{"compound": "Fe2CoPd", "space_group": "P4/mmm", "method": "SevenNet-0 (machine-learned potential)", "bulk modulus [GPa]": 141}
{"compound": "rock-salt NaCl", "space_group": "Fm-3m", "method": "r2SCAN meta-GGA", "lattice constant a [Å]": 5.586, "density [g/cm³]": 2.227, "mean distance to the nearest neighbour [Å]": 2.793, "shortest distance between two atoms [Å]": 2.793, "lab value": "a = 5.63 Å (X-ray diffraction), density 2.164 g/cm³ (from X-ray lattice constant)"}
{"compound": "TiTaNbC3 (11-20)", "space_group": "P3m1", "system": "6.2 Å film", "method": "r2SCAN meta-GGA", "density of states within about 0.2 eV of the Fermi level [states/eV per atom]": 0.440}
{"compound": "ordered Cs0.5Rb0.5Ag2I3", "space_group": "Amm2", "method": "PET-OMAD-S (machine-learned potential)", "transverse speed of sound in a polycrystal [km/s]": 0.989, "elastic Debye temperature [K]": 97.64}
{"compound": "Sr2NbTiO6", "space_group": "P4/mmm", "system": "neutral V_O (next to 2 Nb), 30-atom cell", "method": "LAK", "density of states within about 0.4 eV of the Fermi level [states/eV per atom]": 0.272}
{"compound": "W6Mo", "space_group": "C2/m", "method": "r2SCAN+SOC", "density of states within about 0.2 eV of the Fermi level [states/eV per atom]": 0.397}
{"compound": "ScBiSb2Se6", "system": "Mn substituting for Sc in a sheet, 1 in 4", "method": "GGA-PBEsol", "remark": "doubtful", "electron affinity [eV]": 5.33}
{"compound": "LaRu4P12", "space_group": "Im-3", "system": "Ni_Ru, 1 in 8", "method": "r2SCAN meta-GGA", "lattice constant a [Å]": 8.069, "mean distance from the doped site to its 6 nearest neighbours [Å]": 2.336, "change in volume per atom [%]": -0.596}